When Li$_3$GaP$_2$O$_8$ in C2/m is calculated with DFT (PBEsol), the K$_0$ is 102 GPa.

We ran TPSSh on RbMgRhH$_6$ in F-43m and found that its theoretical electronic band gap is 4.05 eV.

When AlB2-type tantalum diboride (+2.4% biaxial strain in the (10-10) plane) is calculated with HSE06 hybrid DFT, the lowest zone-center optical phonon frequency (negative if imaginary) is 331.7 1/cm.

When Be$_2$Zn$_3$CdSe$_2$Te$_4$ in C2 is calculated with r2SCAN meta-GGA, the lowest zone-center optical phonon frequency (negative if imaginary) is 46.52 1/cm.

When AlGa$_3$Si$_2$O$_{10}$ in Pnn2 is calculated with r2SCAN meta-GGA, the average volume per atom is 11.4 A^3/atom.

When SrPbP in P4/nmm (at 4.5 GPa) is calculated with optB88-vdW (remark: without LO-TO splitting), the highest optical phonon frequency at Γ is 329 1/cm.

When AgTlSe in Pnma (-2.4% biaxial strain in the (010) plane, other dimensions held) is calculated with HSE06 hybrid DFT, the theoretical electronic band gap is 1.04 eV.

We ran r2SCAN+rVV10 on ScPtCu in Cmcm and found that its heat of formation is -0.86 eV per atom.

When AgIrS2 in R-3m is calculated with HSE06 hybrid DFT, the theoretical lowest direct band-gap energy E$_{dir}$ is 1.478 eV and the directionally averaged hole effective mass (harmonic mean) is 1.213 mₑ.

When SrInBi in P3m1 is calculated with PET-OMat-S (machine-learned potential), the elastic modulus C$_{44}$ is 18.03 GPa, the Poisson's ratio ν$_H$ in the Hill approximation is 0.315, the aggregate compressional wave velocity V$_P$ is 2.450 km/s, the transverse elastic wave velocity in the polycrystal is 1.272 km/s and the θ$_D$ from the mean sound velocity is 128.4 K.

When GeTa$_2$C$_2$Sn in I-4m2 is calculated with HISS, the theoretical electronic band gap is 0.00 eV.

When GaAlS$_2$ in P-6m2 is calculated with r2SCAN+D3(BJ), the directionally averaged hole effective mass (harmonic mean) is 0.582 mₑ.

We ran HSE06 hybrid DFT on LaZrNi$_4$Ga$_2$ in P-6m2 and found that its DOS within ~0.2 eV of E$_F$ is 0.530 states/eV per atom.

We ran AK13 on Cs$_2$MgI$_4$ in I4/mmm and found that its average electron effective mass is 0.74 mₑ.

We ran DFT-LDA on IrGe$_2$ in Fm-3m and found that its lowest zone-center optical phonon frequency (negative if imaginary) is 169.8 1/cm.

When TiNbV$_2$N$_4$ in P3m1 is calculated with optB88-vdW, the DOS within ~0.2 eV of E$_F$ is 0.492 states/eV per atom.

When Gd3C in Immm is calculated with r2SCAN meta-GGA (remark: without LO-TO splitting), the highest optical phonon frequency at Γ is 346 1/cm.

We ran DFT (PBEsol) on CaGeF$_6$ in Fm-3m (at 4 GPa) and found that its total (electronic + ionic) dielectric constant is 4.5.

We ran evGW0@r2SCAN on Na2Ca2AsP in P-4m2 and found that its theoretical electronic band gap is 2.82 eV.

When MoVCu$_2$Ge$_4$ in P4mm is calculated with HSE06 hybrid DFT, the theoretical electronic band gap is 0.00 eV.

We ran r2SCAN meta-GGA on SnGe7Si4 in P1 (+1.6% biaxial strain in the (001) plane, other dimensions held) and found that its lowest zone-center optical phonon frequency (negative if imaginary) is 68.74 1/cm.

When ZrNbC$_2$ in R3m is calculated with HSE06 hybrid DFT, the lowest zone-center optical phonon frequency (negative if imaginary) is 153.8 1/cm.

In the lab, MgF2 (P42/mnm) shows an optical gap of 11.8 eV (single crystal). We ran DD-r2SCANH on MgF$_2$ (magnesium fluoride) in Pa-3 and found that its theoretical electronic band gap is 13.26 eV.

When A15 Ta$_3$Sn (-1.2% biaxial strain in the (001) plane) is calculated with DFT (PBEsol), the DOS within ~0.2 eV of E$_F$ is 1.157 states/eV per atom, the E$_{strained}$ − E$_{unstrained}$ is 4.576 meV atom⁻¹ and the ⟨σ$_∥$⟩ (tension positive) is -4.005 GPa.